Calculated properties

We ran r²SCAN on ordered Zr0.5Ti0.5CrSn0.5Ge0.5 (space group Pmc2_1) and found that its total magnetic moment per atom is 0.07 μB/atom.
When Ba3Pb2B3O9Cl (space group C222_1) is calculated with r²SCAN, the enthalpy of formation is -2.60 eV atom⁻¹.
We ran r²SCAN+DMFT at 600 K with a fixed double counting on Mo3Mn2C (space group R3) (double counting: fixed, bands: r2scan, kelvin: 600) and found that its DMFT magnetic-ion character of the band-edge states (lesser of the two edge values, 0 if there is no gap or a broad band defines it) is 0.00 %.
We ran HSE06 on ordered BeAs0.5P1.5 (space group Imm2) and found that its theoretical band gap is 0.17 eV.
We ran r²SCAN+rVV10 on ZrMnSe3 (space group P2_1/m) and found that its density is 5.49 g/cm3, its energy above the convex hull of competing phases is 9 meV atom⁻¹ and its E_coh is 4.81 eV atom⁻¹.
When Sn2IrRu3Fe2 (space group Pn-3m) is calculated with r²SCAN, the largest atom-resolved magnetic moment is 3.41 μB, the net magnetization is 0.89 T, the magnitude of the spin polarisation of the Fermi-level density of states is 62 % and the magnetic energy difference ΔE = E_other − E_FM (lowest-energy other order) is 187 meV per magnetic atom.
We ran r²SCAN on GaCoMn (space group P-3m1) and found that its stabilisation energy of spiral magnetic order with respect to the lowest-energy collinear order is 0.0 meV per magnetic atom, its spin-spiral rotation angle per unit length is 0 ° per nm, its angular deviation δθ from collinearity for the nearest twisted spin pair in the magnetic spiral is 0.00 deg and its portion of the energy cost of twisting the magnetic order offset by frustrated couplings is 10 %.
When AgSc2O6P (space group C2/c) is calculated with r²SCAN+rVV10, the total magnetic moment per atom is 0.00 μB/atom.
We ran r²SCAN+DMFT at 600 K with U = 5.9 eV and a fixed double counting, paramagnetic on Cu5Co13Y6 (space group R-3m) (u: 5.9, double counting: fixed, bands: r2scan, kelvin: 600) and found that its DMFT bandgap E_g in the PM phase is 0.0 eV, its largest long-lived local moment of the paramagnet along a single axis from dynamical mean-field theory is 0.53 μB and its largest equal-time local moment ⟨m_z²⟩^(1/2) from dynamical mean-field theory (DMFT) is 1.47 μB.
We ran r²SCAN on BiCdPt4Th4 (space group P4/m) and found that its total magnetic moment per atom is 0.00 μB/atom.
When Sn2CrHf (space group Pmma) is calculated with r²SCAN, the atomic volume is 20.4 Å³/atom.
We ran r²SCAN+U on Nb2TiO4 (space group Pm) and found that its density is 5.92 g/cm3, its energy above the convex hull of competing phases is 87 meV atom⁻¹ and its electronic DOS g(E_F) is 0.15 per eV per atom.
We ran r²SCAN on ZrAl3-type Pd3Tl (space group I4/mmm) and found that its atomic volume is 16.5 Å³/atom.
We ran r²SCAN on the (100) facet of InCd2LiTe4 (space group Pmn2_1) and found that its E_surf is 0.27 J m⁻².
We ran r²SCAN+U on FeMnF6 (space group P2_1/c) and found that its atomic volume is 12.7 Å³/atom.
When Ga2In4Co6Sc (space group P6/mmm) is calculated with PBEsol, the density is 8.74 g/cm3, the energy above the convex hull of competing phases is 56 meV atom⁻¹ and the electronic DOS g(E_F) is 1.41 per eV per atom.